Compound & Space group & Method & Remark & Energy of formation [eV per atom] \\
\hline
Cs2SeN2 & R-3m & MS2 & doubtful: it includes the strain energy of another functional's geometry & -0.70 \\